Calculations on interstitial H in amorphous In-Ti oxide (In:Ti = 5:1) (155-atom sample no. 4, Fermi level at the conduction band minimum, against ½H2) with HSE06 (relaxed in HSE06) (remark: a learned potential made the glass; the activation energy is too high, to judge by measurements on In-Ga-Zn oxides) yield a formation energy of the most stable site plus percolation barrier for migration, charge +1 of 0.39 eV.
With DFT-HSE06, we obtain for H interstitial in 1:1:1 (In:Ga:Mg) amorphous In-Ga-Mg oxide (154-atom cell, configuration 4, Fermi energy at the conduction band edge, ½H₂ reference) (remark: a learned potential made the glass; the activation energy is too high, to judge by measurements on In-Ga-Zn oxides) a formation energy of the most stable site plus percolation barrier for migration, charge +1 of 0.64 eV.
Calculations on H interstitial in amorphous SnO₂ (mean over samples, EF = Ec, versus ½H₂) with HSE06 (relaxed in HSE06) (remark: a learned potential made the glass; the activation energy is too high, to judge by measurements on In-Ga-Zn oxides) yield a formation energy of the most stable site plus percolation barrier for migration, charge +1 of -0.50 eV.
With HSE06 (relaxed in HSE06), we obtain for H_i in a-In-Si-O (In:Si = 5:1) (155-atom cell, configuration 1, Fermi energy at the conduction band edge, ½H₂ reference) (remark: a learned potential made the glass; the activation energy is too high, to judge by measurements on In-Ga-Zn oxides) a formation energy of the most stable site plus percolation barrier for migration, charge +1 of 0.01 eV.
Calculations on interstitial H in amorphous In-Ga-Zn oxide (In:Ga:Zn = 1:4:1) (174-atom sample no. 6, Fermi level at the conduction band minimum, against ½H2) with DD-PBE0 (remark: a learned potential made the glass; the activation energy is too high, to judge by measurements) yield a formation energy of the most stable site plus percolation barrier for migration, charge +1 of 1.16 eV.
With HISS, we obtain for interstitial H in amorphous In-Zn oxide (In:Zn = 5:1) (174-atom sample no. 5, Fermi level at the conduction band minimum, against ½H2) (remark: a learned potential made the glass; the activation energy is too high, to judge by measurements) a formation energy of the most stable site plus percolation barrier for migration, charge +1 of 0.07 eV.